Computed values

IGZO in P2/m, monoclinic, W_In-Oᵢ, Ga and Zn ordered in rows, charge +3, C1 symmetry, atom: the defect's O, with 1 O and 1 W as neighbours by r²SCAN (remark: further local modes may be missing) → single-atom (Einstein) wavenumber (stiffest axis, with all other atoms held) 772 cm-1, single-atom (Einstein) wavenumber (middle axis, with all other atoms held) 546 cm-1, single-atom (Einstein) wavenumber (softest axis, with all other atoms held) 217 cm-1
silicon-I, Ga_Si-N_Si, charge 0, C3v symmetry, atom: the defect's N, with 3 Si as neighbours by r²SCAN → single-atom (Einstein) wavenumber (stiffest axis, with all other atoms held) 558 cm-1, single-atom (Einstein) wavenumber (middle axis, with all other atoms held) 553 cm-1, single-atom (Einstein) wavenumber (softest axis, with all other atoms held) 324 cm-1